Calculated properties

Pca2₁ Hf0.5Zr0.5O2 with Al on 12.5% and Mo on 6.25% of the cation sites (no applied stress, one quasirandom Hf13Zr13Al4Mo2O64 supercell, lowest-energy route found for polarity inversion of 32 f.u., path unconstrained) was studied in DFT-PBEsol (remark: not checked against measurements; the saddle is unconfirmed), where its switching barrier equals 5.6 meV per formula unit. Within r2SCAN+rVV10, the reaction La* + 3 Cl* + 2 H(Me2amd)(g) → La vacancy + LaCl(Me2amd)2(g) + 2 HCl(g) (Me2amd = N,N'-dimethylacetamidinate) at a top La atom (originally bonded to 8 Cl) on LaCl3 surface with (10-10) orientation (cell area 1.96 nm²) (remark: this method missed its lab check on which materials etch) is found to have an overall reaction energy per atom removed of 5.69 eV.